orthorhombic AuAg$_3$Y$_4$Te$_2$ (Imm2, orthorhombic) | GGA-PBEsol | mean distance from Au to its 3 nearest neighbours: 2.629 Å